Computed values

We ran r²SCAN on an excess hydrogen atom in a-Ta75Si25 (in one cell, at the highest saddle of the easiest endless path, with nearby atoms Ta 1.84, Ta 1.86, Ta 1.86 Å away) (remark: a learned potential made the glass) and found that its imaginary wavenumber of H with the host held fixed, lowest of its three modes is 834 1/cm, its intermediate of the three vibrational eigenfrequencies of the H atom in a static host is 1565 1/cm and its highest of the three local vibrational mode (LVM) frequencies of H in the frozen host is 1858 1/cm.